First-principles data

orthorhombic NiPt6Al2 (Fmmm, no. 69) / DFT (r2SCAN) / modulus of rigidity: 81.5 GPa / E-modulus: 219 GPa / Poisson's ratio ν: 0.34 / ρ_calc: 16.6 g/cc / bulk modulus (K): 232 GPa / universal anisotropy index A^U: 0.57
Mg5PdAu6 (Immm) / DFT (r2SCAN) / modulus of rigidity: 24.6 GPa / E-modulus: 68.3 GPa / Poisson's ratio ν: 0.39 / ρ_calc: 11.4 g/cc / bulk modulus (K): 103 GPa / universal anisotropy index A^U: 11